Simulation summary

When H in an interstitial position in monoclinic Cu2CdSiSe2S2 [C2, #5] is calculated with r2SCAN with HSE06 band edges, the transition level above valence band (+1/-1) is 1.03 eV and the transition level below conduction band (+1/-1) is 0.83 eV.

We ran HSE on a Li-on-Mg substitution in orthorhombic Mg2AsN3 [Cmc2_1, #36] (remark: further charges may be stable) and found that its transition level above valence band (0/-1) is 0.75 eV and its transition level below conduction band (0/-1) is 3.36 eV.

We ran HSE on an Al-on-Zn substitution in orthorhombic MgZn2O3 [Imm2, #44] and found that its transition level above valence band (+1/0) is 3.14 eV and its transition level below conduction band (+1/0) is 0.06 eV.

We ran r2SCAN with HSE06 band edges on an I-on-Se substitution in cubic BiCoSe [P2_13, #198] and found that its transition level above valence band (+1/0) is 0.79 eV and its transition level below conduction band (+1/0) is 0.03 eV.

We ran r2SCAN+rVV10 with HSE06 band edges on a Mg-on-Ga substitution in wurtzite gallium antimonide [P6_3mc, #186] and found that its transition level above valence band (0/-1) is 0.02 eV and its transition level below conduction band (0/-1) is 0.72 eV.

We ran PBE0 on a complex of a C-on-Al substitution and an O vacancy in alpha-alumina (remark: C_Al–v_O(-1) can rearrange into a lower defect; C_Al–v_O(-2) can rearrange into a lower defect; C_Al–v_O can rearrange into a lower defect) and found that its transition level above valence band (-1/-2) is 6.97 eV.

We ran HSE on a Si-on-B substitution in hexagonal boron nitride (remark: The perfect crystal gains by a distortion that a defect or a carrier set off in another calculation, so it is probably unstable at 0 K, and these numbers are for the undistorted form) and found that its transition level above valence band (+1/0) is 2.51 eV, its transition level below conduction band (+1/0) is 2.36 eV, its transition level above valence band (0/-1) is 3.12 eV and its transition level below conduction band (0/-1) is 1.75 eV. In experiments on BN (h-BN, P63/mmc), the defect level below the conduction band is 1.2 eV (film, for Si, donor, approximate, measured above 700 K, temperature-dependent resistivity). In experiments on BN (hexagonal, P63/mmc), the defect level below the conduction band is 1.2 eV (film, for Si, donor, measured above 700 K, temperature-dependent resistivity).

When a Mg vacancy in chalcopyrite MgSnAs2 [I-42d, #122] is calculated with r2SCAN+rVV10 with HSE06 band edges (remark: further charges may be stable), the transition level above valence band (+2/+1) is 0.31 eV, the transition level below conduction band (+2/+1) is 0.99 eV, the transition level above valence band (+1/0) is 0.45 eV, the transition level below conduction band (+1/0) is 0.85 eV, the transition level above valence band (0/-2) is 0.51 eV and the transition level below conduction band (0/-2) is 0.79 eV.

We ran DD-RSH-CAM on H in an interstitial position in orthorhombic Ta2Pd3Se8 [Pbam, #55] and found that its transition level above valence band (+1/0) is 0.92 eV, its transition level below conduction band (+1/0) is 0.33 eV, its transition level above valence band (0/-1) is 1.01 eV and its transition level below conduction band (0/-1) is 0.24 eV.

When a Se vacancy in monoclinic Ag2In2SeS3 [C2, #5] is calculated with r2SCAN+rVV10 with HSE06 band edges (remark: further charges may be stable), the transition level above valence band (+2/0) is 0.26 eV, the transition level below conduction band (+2/0) is 1.08 eV, the transition level above valence band (0/-1) is 1.28 eV and the transition level below conduction band (0/-1) is 0.07 eV.

We ran HSE on Fe on Zn's site in ZnMoTeO6 [P21212] and found that its transition level above valence band (+1/0) is 2.30 eV and its transition level below conduction band (+1/0) is 1.83 eV.

When a F-on-Te substitution in monoclinic Cu2ZnSiTe3S [Cm, #8] (crystallographic site 2a located at 0.62, 0, 0.21) is calculated with HSE, the transition level above valence band (+1/0) is 1.08 eV and the transition level below conduction band (+1/0) is 0.02 eV.

When Sn on the Zn site in LiNbO3-type zinc metastannate [R3c, #161] is calculated with r2SCAN with HSE06 band edges (remark: further charges may be stable), the transition level above valence band (+2/+1) is 3.09 eV, the transition level below conduction band (+2/+1) is 0.05 eV, the transition level above valence band (+1/0) is 3.13 eV and the transition level below conduction band (+1/0) is 0.01 eV.

We ran r²SCAN on a complex of a P-on-Se substitution and a W vacancy in 2H-tungsten diselenide (remark: P_Se–v_W(0) can rearrange into a lower defect; P_Se–v_W can rearrange into a lower defect) and found that its transition level above valence band (0/-1) is 0.23 eV.

We ran r2SCAN with HSE06 band edges on Al on Zr's site in Zr2N2Se [P63/mmc] and found that its transition level above valence band (0/-1) is 0.01 eV and its transition level below conduction band (0/-1) is 1.14 eV.

When H in an interstitial position in tetragonal Zn3BeTe4 [I-42m, #121] is calculated with HSE, the transition level above valence band (+1/-1) is 0.93 eV and the transition level below conduction band (+1/-1) is 1.85 eV.